First-principles data

Crystal	Theory	Remark	Result
amorphous Si83La17 oxynitride with 47% N	r2SCAN+rVV10	a learned potential made the glass	density ρ 3.535 g/cm3; Young's modulus of elasticity 129 GPa; average cation coordination number 4.42; bond length averaged over all bonds 1.904 Å; formation energy per atom -2.16 eV atom⁻¹
amorphous Zr0.64Y0.2Hf0.16O1.2N0.467	r2SCAN+rVV10	a learned potential made the glass	density ρ 6.142 g/cm3; Young's modulus of elasticity 142 GPa; average cation coordination number 6.12; bond length averaged over all bonds 2.184 Å; formation energy per atom -3.11 eV atom⁻¹
amorphous (Al2O3)0.471(SiO2)0.309(TiO2)0.221	r2SCAN+rVV10	a learned potential made the glass	density ρ 3.094 g/cm3; Young's modulus of elasticity 132 GPa; average cation coordination number 4.60; bond length averaged over all bonds 1.798 Å; formation energy per atom -3.15 eV atom⁻¹
amorphous (In2O3)0.379(SnO2)0.571(Ga2O3)0.05	r2SCAN+rVV10	a learned potential made the glass	density ρ 6.616 g/cm3; Young's modulus of elasticity 116 GPa; average cation coordination number 5.69; bond length averaged over all bonds 2.110 Å; formation energy per atom -1.78 eV atom⁻¹
amorphous Hf50Ti30Y20 oxide	r2SCAN+rVV10	a learned potential made the glass	density ρ 7.048 g/cm3; Young's modulus of elasticity 136 GPa; average cation coordination number 6.32; bond length averaged over all bonds 2.112 Å; formation energy per atom -3.64 eV atom⁻¹
amorphous Zr53Si30Al17 oxide	r2SCAN+rVV10	a learned potential made the glass	density ρ 4.199 g/cm3; Young's modulus of elasticity 110 GPa; average cation coordination number 5.28; bond length averaged over all bonds 1.961 Å; formation energy per atom -3.34 eV atom⁻¹
amorphous Si88La12 oxide	r2SCAN+rVV10	a learned potential made the glass	density ρ 2.807 g/cm3; Young's modulus of elasticity 66.2 GPa; average cation coordination number 4.22; bond length averaged over all bonds 1.760 Å; formation energy per atom -3.06 eV atom⁻¹
amorphous Zn72In20Sn8 oxide	r2SCAN+rVV10	a learned potential made the glass	density ρ 6.042 g/cm3; Young's modulus of elasticity 94.7 GPa; average cation coordination number 4.56; bond length averaged over all bonds 2.033 Å; formation energy per atom -1.62 eV atom⁻¹
amorphous Ni84Zr9N7 (at.%)	DFT (r2SCAN)	a learned potential made the glass	density ρ 8.499 g/cm3; mean coordination number 11.6; bond length averaged over all bonds 2.515 Å; formation energy per atom -0.0631 eV atom⁻¹
amorphous Si70La25Zr5 oxide	r2SCAN+rVV10	a learned potential made the glass	density ρ 3.617 g/cm3; Young's modulus of elasticity 69.7 GPa; average cation coordination number 4.83; bond length averaged over all bonds 1.977 Å; formation energy per atom -3.21 eV atom⁻¹
amorphous (SnO2)0.483(ZnO)0.368(In2O3)0.149	r2SCAN+rVV10	a learned potential made the glass	density ρ 6.430 g/cm3; Young's modulus of elasticity 114 GPa; average cation coordination number 5.30; bond length averaged over all bonds 2.071 Å; formation energy per atom -1.73 eV atom⁻¹
amorphous Ni75Ta25 (at.%)	DFT (r2SCAN)	a learned potential made the glass	density ρ 12.01 g/cm3; mean coordination number 12.1; bond length averaged over all bonds 2.584 Å; formation energy per atom -0.141 eV atom⁻¹
amorphous (HfO2)0.5(ZrO2)0.31(SiO2)0.19	r2SCAN+rVV10	a learned potential made the glass	density ρ 6.935 g/cm3; Young's modulus of elasticity 140 GPa; average cation coordination number 5.99; bond length averaged over all bonds 2.054 Å; formation energy per atom -3.56 eV atom⁻¹
amorphous Al0.43Si0.4La0.17O0.997N0.469	a learned potential	-	density ρ 3.635 g/cm3; number density 78.26 atoms/nm³; average cation coordination number 4.643
amorphous (Al2O3)0.476(B2O3)0.429(ZrO2)0.095	r2SCAN+rVV10	a learned potential made the glass	density ρ 2.791 g/cm3; Young's modulus of elasticity 94.3 GPa; average cation coordination number 4.01; bond length averaged over all bonds 1.687 Å; formation energy per atom -2.91 eV atom⁻¹
amorphous Al0.6La0.4O0.734N0.51	r2SCAN+rVV10	a learned potential made the glass	density ρ 4.771 g/cm3; Young's modulus of elasticity 107 GPa; average cation coordination number 4.96; bond length averaged over all bonds 2.187 Å; formation energy per atom -2.55 eV atom⁻¹
amorphous Al0.59Si0.41O0.749N0.638	r2SCAN+rVV10	a learned potential made the glass	density ρ 3.017 g/cm3; Young's modulus of elasticity 182 GPa; average cation coordination number 4.22; bond length averaged over all bonds 1.797 Å; formation energy per atom -2.17 eV atom⁻¹
amorphous (Nb2O5)0.333(PbO)0.667	r2SCAN+rVV10	a learned potential made the glass	density ρ 6.444 g/cm3; Young's modulus of elasticity 48.2 GPa; average cation coordination number 5.52; bond length averaged over all bonds 2.236 Å; formation energy per atom -2.32 eV atom⁻¹
amorphous Si88Al12 oxynitride with 66% N	r2SCAN+rVV10	a learned potential made the glass	density ρ 2.950 g/cm3; Young's modulus of elasticity 206 GPa; average cation coordination number 4.04; bond length averaged over all bonds 1.730 Å; formation energy per atom -1.67 eV atom⁻¹
amorphous Ge14Te11Se69S6 (at.%)	r2SCAN+rVV10	a learned potential made the glass	density ρ 4.296 g/cm3; Young's modulus of elasticity 13.8 GPa; mean coordination number 2.30; bond length averaged over all bonds 2.400 Å; formation energy per atom -0.0351 eV atom⁻¹
amorphous Sb19Te28Se22S31 (at.%)	r2SCAN+rVV10	a learned potential made the glass	density ρ 4.690 g/cm3; Young's modulus of elasticity 19.5 GPa; bond length averaged over all bonds 2.554 Å; formation energy per atom -0.0296 eV atom⁻¹
amorphous As28Sb5Te37Se30	r2SCAN+rVV10	a learned potential made the glass	density ρ 5.100 g/cm3; Young's modulus of elasticity 18.0 GPa; mean coordination number 2.38; bond length averaged over all bonds 2.594 Å; formation energy per atom 0.0302 eV atom⁻¹
amorphous (In2O3)0.471(ZnO)0.324(SnO2)0.206	r2SCAN+rVV10	a learned potential made the glass	density ρ 6.633 g/cm3; Young's modulus of elasticity 108 GPa; average cation coordination number 5.37; bond length averaged over all bonds 2.118 Å; formation energy per atom -1.74 eV atom⁻¹
amorphous Si0.71Mg0.24Ba0.05O0.437N0.849	r2SCAN+rVV10	a learned potential made the glass	density ρ 3.076 g/cm3; Young's modulus of elasticity 156 GPa; average cation coordination number 4.34; bond length averaged over all bonds 1.930 Å; formation energy per atom -1.72 eV atom⁻¹